Computed values

Compound & Symmetry & System & Functional & Remark & E$_{form}$ [eV] \\
\hline
Y$_{2}$MoTe$_{3}$O$_{12}$ & No. 62 & neutral molybdenum monovacancy (VMo), Mo-rich limit & r²SCAN+rVV10 & - & 10.61 \\
Ba2MgMoO6 & Fm-3m & neutral Ba vacancy, Ba-rich & r2SCAN meta-GGA & - & 9.83 \\
Ti$_{9}$Se$_{2}$ & No. 55 & neutral titanium monovacancy (VTi), at (0.22, 0.21, 0), Wyckoff 4g, in the Ti-rich regime & r2SCAN meta-GGA & - & 1.64 \\
Ba$_{2}$Mn$_{3}$Sb$_{2}$O$_{2}$ & No. 139 & neutral antimony monovacancy (VSb), Sb-rich limit & r2SCAN meta-GGA & - & 2.98 \\
Al$_{2}$Ge$_{2}$O$_{7}$ & No. 15 & neutral oxygen monovacancy (VO), lattice site 4e, (x, y, z) = (0, 0.67, 0.25), at the O-rich chemical potential & r2SCAN meta-GGA & - & 3.55 \\
Zr$_{4}$C$_{2}$BiP & No. 187 & neutral zirconium monovacancy (VZr), Wyckoff position 2h (1/3, 2/3, 0.18), Zr-rich limit & r2SCAN meta-GGA & - & 3.69 \\
YAsSe & No. 62 & neutral yttrium monovacancy (VY), Y-rich limit & r2SCAN meta-GGA & - & 7.30 \\
BaIrIn$_{4}$ & No. 51 & neutral barium monovacancy (VBa), Ba-rich limit & r2SCAN meta-GGA & - & 2.97 \\
YCoC2 & Amm2 & neutral Y vacancy, Y-rich & r2SCAN meta-GGA & - & 4.92 \\
cooperite (platinum monosulfide) & - & neutral platinum monovacancy (VPt), Pt-rich limit & r2SCAN meta-GGA & - & 2.47 \\
Y2Pd & Pnma & neutral Y vacancy, site 4c at 0.01 0.25 0.17, Y-rich & r2SCAN meta-GGA & - & 1.63 \\
V$_{5}$S$_{8}$ (pentavanadium octasulfide) & No. 12 & neutral sulfur monovacancy (v$_\text{S}$), under S-rich conditions, 4i site with fractional coordinates 0.01, 0, 0.32 & r2SCAN meta-GGA & - & 2.47 \\
ordered CaMg$_{0.5}$Zn$_{2.5}$ & No. 63 & neutral zinc monovacancy (VZn), 4c position, (x, y, z) = (0, 0.39, 0.25), zinc-rich environment & r2SCAN meta-GGA & ends as Mg on Zn's site beside a vacancy of Mg & 0.49 \\
Ti4Ga5Al & P4/m & neutral Ga vacancy, site 1a at 0 0 0, Ga-rich & r2SCAN meta-GGA & - & 1.32 \\
dolomite-type MgSn(BO$_{3}$)$_{2}$ & - & neutral oxygen monovacancy (VO), O-rich limit & r2SCAN meta-GGA & - & 5.67 \\
Ni$_{3}$Sn$_{4}$ & No. 12 & neutral nickel monovacancy (VNi), under Ni-rich conditions, 4i site with fractional coordinates 0.22, 0, 0.34 & r2SCAN meta-GGA & - & 0.76 \\